| Crystal | Symmetry | Theory | Bulk modulus B [GPa] |
|---|---|---|---|
| Sn4Ga3Ni3 | #229 | DFT (r2SCAN) | 92 |
| SnIn2CdSb4 | #17 | r2SCAN+rVV10 | 45 |
| BeSi2O5 | #2 | r2SCAN+rVV10 | 93 |
| B2S3 (boron trisulfide) | #199 | DFT (r2SCAN) | 8 |
| Te2S4 | #12 | r2SCAN+rVV10 | 15 |
| Zr2SBr2 | P63/mmc | r2SCAN+D4 | 44 |
| Ba2SiP4 | #122 | DFT (r2SCAN) | 53 |
| AlMo2B3O9 | #150 | r2SCAN+U | 203 |
| CrMnCuO4 | #74 | r2SCAN+U | 177 |
| Zn2IrMg | #225 | DFT (r2SCAN) | 140 |
| HgNa2Ge | #194 | r2SCAN+rVV10 | 33 |
| Cu3O4 | P21/c | r2SCAN+U | 102 |
| MoWS8 | #1 | r2SCAN+D4 | 26 |
| Fe10Mo2Tb | #71 | DFT (PBEsol) | 174 |
| VSiSe3 | #148 | r2SCAN+rVV10 | 38 |
| delta-gadolinium disilicate | #62 | DFT (r2SCAN) | 117 |
| Cu3Au-type InSc3 | - | DFT (r2SCAN) | 66 |
| Ni20Sc3P6 | #225 | DFT (r2SCAN) | 199 |
| Mn2V | #139 | DFT (r2SCAN) | 95 |
| VPd6Se2S6 | #146 | DFT (r2SCAN) | 88 |
| MoAgAsS | P63mc | DFT (r2SCAN) | 99 |
| V6PS | #200 | DFT (r2SCAN) | 220 |
| Sn2Nb2Zr3Si | #194 | DFT (r2SCAN) | 136 |
| Sn2RhRu3Fe2 | #38 | DFT (r2SCAN) | 182 |